Calculated properties

[r2SCAN] tetragonal U2Ir2Sn [P4/mbm, No. 127]: near-Fermi-level density of states (DOS, window half-width ≈ 0.4 eV) = 1.266 states/eV per atom, DOS spin polarization near EF = 50.18 %, largest local spin magnetic moment μ_spin = 1.767 Bohr magnetons
[WC] tetragonal ordered Mg0.4Zn0.6Se(100) surface [I-4m2, No. 119], d_slab = 8.1 Å: ionization energy = 5.9 eV
[r2SCAN+rVV10] hexagonal MoCo5(10-10) surface [P-62m, No. 189], d_slab = 15.1 Å (remark: doubtful): net magnetization = 1.2 μ_B/atom
[TASK] rhombohedral KRhF6(11-20) surface [R-3m, No. 166], d_slab = 3.8 Å: near-Fermi-level density of states (DOS, window half-width ≈ 0.2 eV) = 0.806 states/eV per atom, DOS spin polarization near EF = -100 %, largest local spin magnetic moment μ_spin = 1.289 Bohr magnetons
[BEEF-vdW] tetragonal NbCrC2 [P4/mmm, No. 123]: near-Fermi-level density of states (DOS, window half-width ≈ 0.4 eV) = 0.534 states/eV per atom, DOS spin polarization near EF = 41.18 %, largest local spin magnetic moment μ_spin = 2.173 Bohr magnetons
[HSE06] monoclinic SrGe2O5 [C2/c, No. 15], Rb atom occupying a Sr lattice site, 1/4 substitution: calculated energy gap between occupied and unoccupied states = 2.099 eV, net spin magnetization integrated over the cell = 1 Bohr magnetons, largest local spin magnetic moment μ_spin = 0.789 Bohr magnetons
[HSE06] La2Ni3Pd4 [Fmmm]: E_f = -0.6 eV atom⁻¹
[PBEsol] trigonal AgCuAl3 [P-3m1, No. 164], In atom occupying an Ag lattice site, 1/8 substitution: ΔE_sub = 1.6 eV
[HSE06] rhombohedral Hf6ZrCN6 [R3m, No. 160], neutral N vacancy defect (site 6 of 6), 42-atom simulation cell: near-Fermi-level density of states (DOS, window half-width ≈ 0.4 eV) = 0.244 states/eV per atom
[r2SCAN+SOC] tetragonal ZrIr2In [I4/mmm, No. 139], Sn atom occupying an In lattice site, 1/8 substitution: near-Fermi-level density of states (DOS, window half-width ≈ 0.4 eV) = 0.262 states/eV per atom
[PET-MAD-S 1.6 (machine-learned potential)] orthorhombic Ta3Ir5 [Cmmm, No. 65], neutral Ir vacancy defect (site 3 of 3), 32-atom cell, Ir-rich growth conditions: formation energy E_f = 3.0 eV
[PBEsol] rhombohedral ordered In0.4Al0.6P0.8Sb0.2 [R3m, No. 160]: reciprocal of the direction-averaged inverse hole effective mass = 0.261 m_e, VRH shear modulus G = 35.63 GPa, Young's modulus (Voigt–Reuss–Hill average) = 91.32 GPa, stiffness matrix element C11 = 123.4 GPa, stiffness matrix element C12 = 45.25 GPa
[PBEsol+DMFT] tetragonal CaRh2Al2 [P4/nmm, No. 129]: largest paramagnetic-state d-shell local moment at long times = 0.040 Bohr magnetons, largest instantaneous d-electron local moment = 1.064 Bohr magnetons, effective mass enhancement = 1.037
[r2SCAN] rhombohedral GaAl6PAs6 [R3m, No. 160], neutral As vacancy defect (site 2 of 6), 42-atom simulation cell (remark: doubtful): net spin magnetization integrated over the cell = 1 Bohr magnetons
[LDA] tetragonal Ta2Mo3 [P4/mmm, No. 123]: calculated band gap = 0.0 eV
[r2SCAN+D3(BJ)] tetragonal Y4SiSb2 [I-42d, No. 122], Hf atom occupying an Y lattice site, 1/16 substitution (remark: doubtful: it includes the strain energy of another functional's geometry): ΔE_sub = 1.4 eV